laitakarite (Bi4Se3) [R-3m] by r²SCAN+rVV10 -> net magnetic moment 0.00 μB/atom